Calculated properties

Formula  Symmetry  Case  Method  Remark  Result
hexagonal ZrO  -  point defect B_O, 1 in 18  DFT-HSE06  -  density of states within about 0.4 eV of the Fermi energy 0.137 states/eV per atom
Mn3AlB4  Pmmm, no. 47  neutral point defect V_Al, 32-atom cell  DFT-PBEsol  -  density of states within about 0.4 eV of the Fermi energy 0.535 states/eV per atom; spin polarisation near the Fermi level 14.96 %; net spin magnetisation per cell 7.78 Bohr magnetons; largest atomic spin magnetic moment 1.483 Bohr magnetons
Sr4Bi2Sb  I-42d, no. 122  neutral point defect Sr_i, 28-atom cell  DFT-r2SCAN  -  density of states within about 0.4 eV of the Fermi energy 0.523 states/eV per atom
Sr2TiMoO6  P4/mmm, no. 123  -  HSE12s  doubtful: a missing or small moment may come from starting with too little spin, or none  density of states within about 0.4 eV of the Fermi energy 0.207 states/eV per atom
Ta2AlC  R3m, no. 160  neutral point defect V_C, 28-atom cell  DFT-PBEsol  -  density of states within about 0.4 eV of the Fermi energy 0.348 states/eV per atom
Y2Pt4Al3Sn  C222, no. 21  -  DFT-HSE06  -  density of states within about 0.4 eV of the Fermi energy 0.356 states/eV per atom
NbMn2 Laves phase  -  neutral point defect V_Nb, 36-atom cell  DFT-HSE06  -  density of states within about 0.4 eV of the Fermi energy 0.775 states/eV per atom
Zn7Al  Fm-3m, no. 225  point defect Si_Al, 1 in 4  DFT-HSE06  -  density of states within about 0.4 eV of the Fermi energy 0.277 states/eV per atom